Within r2SCAN+rVV10, CsO8P3 [P-3, no. 147] is found to have a ΔEf of -2.3 eV atom⁻¹.
Within r²SCAN, Nb3C [P6322] is found to have a ΔEf of -0.3 eV atom⁻¹.
Y6CN2 [C2/m] was studied in r2SCAN+rVV10, where its ΔEf equals -1.0 eV atom⁻¹.
Within r2SCAN+rVV10, NbO5V [Pnma, no. 62] is found to have a ΔEf of -2.7 eV atom⁻¹.
Within r2SCAN+rVV10, As4CdIn2Si [I-42m, no. 121] is found to have a ΔEf of -0.3 eV atom⁻¹.
Within r²SCAN, FeMgO4 [P2/c, no. 13] is found to have a ΔEf of -1.6 eV atom⁻¹.
Within r2SCAN+rVV10, ordered Mg0.5Zn0.5GeAs2 [I-4, no. 82] is found to have a ΔEf of -0.3 eV atom⁻¹.
RbSe2Tb [R-3m, no. 166] was studied in r²SCAN, where its ΔEf equals -2.0 eV atom⁻¹.
Within r2SCAN+U, Mg30FeVO32 [P4/mmm] is found to have a ΔEf of -3.0 eV atom⁻¹.
BrOTi [Pmmn, no. 59] was studied in r2SCAN+D4, where its ΔEf equals -2.4 eV atom⁻¹.
orthorhombic perovskite NbO3Sr was studied in r2SCAN+rVV10, where its ΔEf equals -3.2 eV atom⁻¹.
Within r²SCAN, GeNiSc [Pnma, no. 62] is found to have a ΔEf of -0.9 eV atom⁻¹.
AlFeSi [P4mm, no. 99] was studied in r²SCAN, where its ΔEf equals -0.2 eV atom⁻¹.
Within HSE, CuFSSr [P4/nmm, no. 129] is found to have a ΔEf of -2.2 eV atom⁻¹.
AlPSeZn [Pmm2, no. 25] was studied in r²SCAN, where its ΔEf equals -0.8 eV atom⁻¹.
Within r²SCAN, ZnCN2 [I-42d] is found to have a ΔEf of -0.1 eV atom⁻¹.